Calculated properties

With r²SCAN+rVV10, we obtain for triclinic In2GaAlSiTe4 (space group P1) a lattice thermal conductivity along b at 300 K by the Boltzmann equation in r2SCAN of 4.08 W/(m K), a lattice thermal conductivity along c at 300 K by the Boltzmann equation in r2SCAN of 4.35 W/(m K), a free path beyond which half of the heat is carried at 300 K by the Boltzmann equation in r2SCAN of 114.7 nm, a mean lattice thermal conductivity with one isotope of each element at 300 K by the Boltzmann equation in r2SCAN of 4.34 W/(m K) and a lattice thermal conductivity in its best direction at 300 K by the Boltzmann equation in r2SCAN of 4.60 W/(m K).